DFT results

freestanding ZrO2 membrane with (110) faces and 6 cation layers, derived from the tetragonal P42/nmc polymorph, indexed on a 3.6 × 3.6 × 5.2 Å cell, with 2 × (O added as a peroxide) on each face per 26 Å² cell; r2SCAN on r2SCAN+rVV10 geometries (remark: not checked against measurements; the bare film is only metastable; it may have no barrier to the lower form; only metastable); energy change from the bare film (per O added as a peroxide, taking up O2, negative if favorable) -0.014 eV
free-standing Hf0.5Zr0.5O2 slab (parent phase: polar orthorhombic Pca21, orientation: (011), cation layers: 8), polar axis c, Hf and Zr in alternate planes, 1×2 cell, with 3 × (OH⁻ added on the positive face and H⁺ added on the negative face) per 75 Å² cell; r2SCAN+rVV10 (remark: not checked against measurements; includes the effect of the field from its faces' net charge; the bare film is only metastable; it may have no barrier to the lower form; only metastable); energy change from the bare film (per pair of charges put on the faces, taking up H2O, negative if favorable) -2.677 eV
freestanding HfO2 membrane with (110) faces and 6 cation layers, derived from the tetragonal P42/nmc polymorph, indexed on a 3.6 × 3.6 × 5.2 Å cell, with 1 NH3 taken up on each face per 26 Å² cell; r2SCAN+rVV10 (remark: not checked against measurements; it may have no barrier to the lower form; the bare film was held to its symmetry; only metastable); energy change from the bare film (per NH3 taken up, negative if favorable) -1.419 eV